HSE06 on r2SCAN+rVV10 geometries predicts that Zr-substituted wurtzite AlN (cation-site fraction 6.25%) with compensating cation vacancies (cation-site fraction 2.08%) (film orientation (0001), -1% biaxial strain, Al44Zr3N48 simulation cell, one quasi-random structure) (remark: this method missed its lab check) has a calculated band gap (counting any defect levels) of 3.70 eV.
ωB97M-V//ωB97X-D3(BJ) predicts that the gas-phase dissociative ionization e⁻ + CHClBr → CClBr⁺ + H + 2 e⁻ (remark: not checked against measurements) has a thermochemical threshold energy at 0 K of 12.65 eV.
ωB97X-D3(BJ) predicts that gaseous SiH3CH2SiH2Me⁺ (doublet, cation of: 1,3-disilabutane) has a shortest C-H bond length of 1.099 Å, a longest C-H bond length of 1.108 Å, a shortest C-Si bond length of 1.864 Å, a longest C-Si bond length of 1.987 Å, a shortest Si-H bond length of 1.471 Å and a longest Si-H bond length of 1.490 Å.
harmonic transition-state theory on r2SCAN+rVV10//rev-vdW-DF2 predicts that conversion of the ring species cyclo[CCH(O)CHCHCHCH2]* to cyclo[CCH(O)CHCHCHCH]* with release of H* onto Rh(211) (remark: the same calculation in rev-vdW-DF2 missed its lab check on barriers; the slab's lower magnetic state isn't used) has a log10 of the forward rate constant in s⁻¹ (200 °C) of 6.8, a log10 of the forward rate constant in s⁻¹ (300 °C) of 8.0, a log10 of the forward rate constant in s⁻¹ (400 °C) of 8.9 and a log10 of the backward rate constant in s⁻¹ (300 °C, per site at unit coverages) of 3.5.
r2SCAN + T-matrix and Boltzmann transport gives the point defect Ca_Zn in ZnO (uncharged defects, mean over crystal directions) (remark: this method missed its lab check) a lattice thermal conductivity at 300 K (1e17 defects/cm³) of 48.1 W/(m K), a lattice thermal conductivity at 300 K (1e18 defects/cm³) of 47.9 W/(m K), a lattice thermal conductivity at 300 K (1e19 defects/cm³) of 46.2 W/(m K), a lattice thermal conductivity at 300 K (1e20 defects/cm³) of 37.7 W/(m K) and a lattice thermal conductivity at 300 K (1e21 defects/cm³) of 19.3 W/(m K).
r2SCAN-D4//ωB97X-D3(BJ) predicts that the gas-phase dissociative ionization e⁻ + SiH3(OSiMe3) → SiH2(OSiMe3)⁺ + H + 2 e⁻ (remark: not checked against measurements) has a thermochemical threshold energy at 0 K of 10.56 eV.
DFT-r2SCAN predicts that Mg on Zn's site next to Si on Ga's site in InGaZnO4 in P2/m (Ga and Zn ordered in rows, charge +1, atom: Mg with 5 O at 1.96 to 2.19 Å, part of the defect) has a Bader charge of Mg (ground state) of 1.68 e.
optB88-vdW on rev-vdW-DF2 geometries gives an ordered monolayer of the carboxylic acid C7H6O2 (R-COOH → RCOO* + ½ H2, R = phenyl) on bare (0001)-oriented cobalt surface (coverage 3.81 molecules nm⁻², 2 per surface cell) (remark: not checked against measurements; noisy by about 0.05 eV) a work function of the uncoated surface of 5.23 eV.